First-principles data

Compound & Space group & Functional & Remark & E_mix (ref. Ga4Se3Te3 and Ga4S3Te3, both Cm) [meV per atom] \\
\hline
Ga4SeS2Te3 & Cm & SevenNet-0 (machine-learned potential) & doubtful: it includes the strain energy of another functional's geometry & 10.17 \\